Simulation summary

When the reaction MoN(PF3)2* → Mo(PF3)2* + N* on Mo/N-terminated β-Mo2N(001) is calculated with optB88-vdW//rev-vdW-DF2 (remark: this method puts whole depositions too far uphill), the energy change of the surface reaction, each species adsorbed on its own is -0.35 eV.
We ran optB88-vdW//rev-vdW-DF2 on the decomposition of SiCl2I2* into SiClI2* and Cl* over Si/Ti-terminated TiSi2(131) in the C54 phase (lattice constants ordered a < b < c) (remark: not checked against measurements; an adsorbate has partly split) and found that its energy change of the surface reaction, each species adsorbed on its own is -1.40 eV.
When the reaction Ru(Me-amd)* + O* → Ru* + CH3NC(CH3)(O)NCH3* on Ru(0001) (Me-amd: N,N'-dimethylacetamidinate) is calculated with optB88-vdW//rev-vdW-DF2 (remark: this method puts whole depositions too far uphill), the energy change of the surface reaction, each species adsorbed on its own is 1.08 eV.
We ran r2SCAN+rVV10//rev-vdW-DF2 on CO2(ads) → CO(ads) + O(ads) on Mo(110) at a C precoverage of 5.3 nm⁻² (slab area 1.12 × 10⁻¹⁴ cm² per cell) (remark: not checked against measurements; the surface itself rearranges; the layer rearranges into a lower form than its reference; the layer has a lower arrangement that the search missed) and found that its energy change of the surface reaction, each species adsorbed on its own is -1.38 eV.
When the reaction Hf(NMe2)4 → C8H23HfN4* + H* (by C-H scission; Hf(NMe2)4 = tetrakis(dimethylamido)hafnium) at a full inhibitor layer of acetylacetone (enol) (bound by Hacac → C5H7O2* + ½ H2; 2.7 per nm²) on clean cobalt (0001) surface (1.47 nm² of surface per supercell) is calculated with r2SCAN+rVV10 (remark: not checked against measurements; a product has no bond to the surface, and might desorb; the inhibitors move aside, over an unknown barrier), the reaction energy from the separated reactants to the adsorbed products is 0.41 eV.
We ran RPBE//r2SCAN+rVV10 on the ligand transfer F* + HCl → Cl* + HF, which hands Cl to a top Ga atom (originally bonded to 5 F) on GaF3(01-12) at its fivefold site (2.01 nm² cell) (remark: not checked against measurements; the ligand ends on another atom) and found that its E_rxn, isolated reactants to isolated products is -0.12 eV.
We ran rev-vdW-DF2 on r2SCAN+rVV10 geometries on the reaction Hf-O + HF → Hf-F + H-O of one molecule with one Hf-O bond in HfO2 with an amorphous structure (attack on the Hf of one HfO7 unit, at a 1.92 Å bond selected for a low-lying TS and product, leaving O shared by 2 Hf at an angle of 113°) (remark: the same calculation in r2SCAN+rVV10 missed its lab check on reaction energies; a learned potential made the glass; other bonds change too; the search is unsure in glasses with a metal; the molecule falls apart with no barrier; the attacked bond doesn't fully break) and found that its energy change on reaction, starting from the free gas and the gas-free glass (negative when favoured) is -1.38 eV.
We ran rev-vdW-DF2 on the reaction Al(CH3)I* → AlI* + CH3* on Al-terminated Al3Ti(110) (remark: this method puts whole depositions too far uphill) and found that its energy change of the surface reaction, each species adsorbed on its own is 0.51 eV.
We ran rev-vdW-DF2 on MoO(OH)Br2* → MoOBr2* + OH* on hex. MoSi2(10-11) (Si-term.) (remark: this method puts whole depositions too far uphill) and found that its energy change of the surface reaction, each species adsorbed on its own is -0.91 eV.
We ran r2SCAN+rVV10//rev-vdW-DF2 on the reaction Al(acac)(CH3)2* → Al(CH3)2* + acac* on Rh(111) (acac: acetylacetonate) (remark: this method puts whole depositions too far uphill; a bond is so stretched that an adsorbate may be little more than its pieces; the slab's lower magnetic state isn't used) and found that its energy change of the surface reaction, each species adsorbed on its own is 0.92 eV.
When the bond-breaking step that turns adsorbed SiH2Cl2 into adsorbed SiHCl2 plus hydrogen adatom on Co/Si-terminated CoSi(100) is calculated with r2SCAN+rVV10//rev-vdW-DF2 (remark: not checked against measurements; the slab's lower magnetic state isn't used), the energy change of the surface reaction, each species adsorbed on its own is -0.15 eV.
When the reaction HfCp(NMe2)3 → Hf(C5H5)(NMe2)2* + NMe2* (HfCp(NMe2)3 = (cyclopentadienyl)tris(dimethylamido)hafnium) at a full inhibitor layer of pyrrole (bound by pyrrole → C4H4N* + ½ H2; 4.0 per nm²) on clean copper (111) surface (1.48 nm² of surface per supercell) is calculated with r2SCAN+rVV10 (remark: not checked against measurements; a product has no bond to the surface, and might desorb; the inhibitors move aside, over an unknown barrier), the reaction energy from the separated reactants to the adsorbed products is -0.72 eV.
When SiHOC(CF3)(CHC(CF3)(O))* → SiOC(CF3)(CHC(CF3)(O))* + H* on Ir(111) is calculated with r2SCAN+rVV10//rev-vdW-DF2 (remark: not checked against measurements), the energy change of the surface reaction, each species adsorbed on its own is -0.12 eV.
We ran r2SCAN+rVV10//rev-vdW-DF2 on the conversion of PtCl2(CO)2* + SiI3* into PtCl(CO)2* + SiClI3* on the Si-terminated PtSi(011) slab (bulk cell with b < a < c) (remark: this method puts whole depositions too far uphill; a pose with a barely broken bond is lower; a bond is so stretched that an adsorbate may be little more than its pieces) and found that its energy change of the surface reaction, each species adsorbed on its own is 0.37 eV.
When the elementary step SiI* → I* + Si* on the (111) surface of NiSi terminated by both Ni and Si is calculated with r2SCAN+rVV10//rev-vdW-DF2 (remark: not checked against measurements), the energy change of the surface reaction, each species adsorbed on its own is -0.42 eV.
We ran r2SCAN+rVV10//rev-vdW-DF2 on the elementary step SiFI2* + * → SiI2* + F* on TaSi2(10-12) with Si termination (remark: not checked against measurements) and found that its energy change of the surface reaction, each species adsorbed on its own is 0.27 eV.